First-principles data

At the DFT (PBEsol) level, SnZrHfN (space group P6̄m2) shows a volume per atom of 17 Å^3/atom.

At the DFT (PBEsol) level, BiCd₂YO₆ (space group R3) shows a compression modulus of 140 GPa.

At the HISS level, Fr₆H₂BrCl₃ (space group Cm) ((100) plane strained biaxially by +3%) shows a theoretical direct gap E_g,dir of 4.002 eV, an E_strain of 3.495 meV per atom and a mean in-plane stress σ_∥ (positive = tensile) of 0.430 GPa.

According to r2SCAN meta-GGA, CdHg3SSeTe2 (space group Amm2) has an E_f of -0.3 eV per atom.